## Ge2Si3C3 (Amm2, no. 38), neutral point defect Ge_i, 32 atoms per supercell
DFT (PBEsol) results
displacement d_max of the most displaced host atom: 1.174 angstrom

## titanium palladium nickel germanide (TiPd4Ni3Ge4) (P-42m, no. 111)
DFT (PBEsol) results
bulk modulus B: 167 GPa

## NbGeTe4 (Cmc2_1, no. 36), 2D sheet, layer number N = 1
HSE12s results
DOS near EF (about ±0.2 eV): 0.364 states/eV per atom

## titanium rhodium silicide (TiRh2Si) (I4/mmm, no. 139), neutral point defect Ti_Rh, 32 atoms per supercell
HLE17 results
DOS near EF (about ±0.4 eV): 0.554 states/eV per atom

## TiTcCoSn intermetallic (F-43m, no. 216), (110) slab, 8.7 Å thick film
DFT-LDA results
remark: doubtful: it includes the strain energy of another functional's geometry
E_surf: 2.24 J/m²

## HfNiAl5 intermetallic (P4/mmm, no. 123), point defect Zr_Hf, sublattice concentration 1/4
r2SCAN-L results
remark: doubtful: it includes the strain energy of another functional's geometry
substitution energy: -0.41 eV

## CaSc2Zn9 intermetallic (C2/m, no. 12), (100) slab, 12.8 Å thick film
r2SCAN meta-GGA results
workfunction: 3.91 eV

## cesium zirconium oxide (Cs2ZrO3) (Cmcm, no. 63), neutral point defect Va_O (3-fold site), 36-atom supercell, referenced to the pure elements
HSE06 hybrid DFT results
remark: doubtful: it includes the strain energy of another functional's geometry
formation energy E_f: 5.65 eV

## cesium magnesium potassium telluride (CsMgKTe2) (C2/m, no. 12)
EV93 results
remark: doubtful
directional harmonic mean hole mass ⟨1/mh*⟩⁻¹: 1.496 m0

## HCuOF (P2_1/c, no. 14)
RS-DDH results
computed max. energy gap near EF: 3.990 eV
computed energy gap between occupied and unoccupied states: 3.990 eV
maximum local spin moment: 0.779 μB

## strontium rhodium germanide (SrRhGe3) (I4mm, no. 107), (100) slab, 8.8 Å thick film
DFT-LDA results
remark: doubtful: it includes the strain energy of another functional's geometry
E_surf: 1.08 J/m²

## AlSnS2 (I4/mcm)
PET-OMat-S (machine-learned potential) results
enthalpy of formation: -0.73 eV atom⁻¹

## In3P2As (Cc), (010) surface, 18.9 Å film
LAK results
E_vac − E_CBM: 3.97 eV

## AuCu2Zn intermetallic (I4/mmm, no. 139), point defect In_Au, sublattice concentration 1/8
r2SCAN meta-GGA results
unit-cell parameter a: 3.817 angstrom
lattice parameter c: 7.511 angstrom
average bond length at the dopant site (12 nearest neighbors): 2.712 angstrom
atomic volume change ΔΩ/Ω0: 0.915 %

## vanadium rhodium carbide (V2RhC) (R3m, no. 160), (11-20) slab, 8.5 Å thick film
BEEF-vdW results
remark: doubtful: it includes the strain energy of another functional's geometry
E_surf: 2.83 J/m²

## Nb2W3MoC6 (Pmm2)
SCAN results
remark: doubtful: it includes the strain energy of another functional's geometry
enthalpy of formation: -0.13 eV atom⁻¹

## wolframite-type GaNbO4, point defect Ta_Nb, sublattice concentration 1/8
HSE06 hybrid DFT results
computed max. energy gap near EF: 4.782 eV
computed energy gap between occupied and unoccupied states: 4.782 eV

## CuAsO4 (I41md)
rSCAN results
remark: doubtful: it includes the strain energy of another functional's geometry
enthalpy of formation: -0.97 eV atom⁻¹

## strontium bismuth fluoride (SrBiF5) (C2/c, no. 15)
WC results
computed band gap: 4.51 eV

## Ba3Cu2O6 (I4/mmm), (101) surface, 7.7 Å film
MACE-MPA-0 (machine-learned potential) results
E_surf: 0.67 J/m²

## cesium copper gold chloride (Cs2CuAuCl6) (I4/mmm, no. 139), (100) slab, 10.7 Å thick film
r2SCAN meta-GGA results
E_surf: 0.15 J/m²

## Ti5Mn4Cu intermetallic (P4/mmm, no. 123)
PET-OMat-S (machine-learned potential) results
enthalpy of formation: -0.27 eV atom⁻¹

## Cs2In2As2S, film with its surfaces parallel to the (110) planes, with a thickness of about 12 Å, orientation given in the ordered crystal's own axes
HSE12 results
computed band gap: 1.96 eV

## ordered Cs0.5Rb0.5Na2As0.5P0.5 (C2, no. 5)
r2SCAN meta-GGA results
CsRbNa4As2–CsRbNa4P2 mixing energy (Pmm2 endmembers as reference): 0.256 meV/atom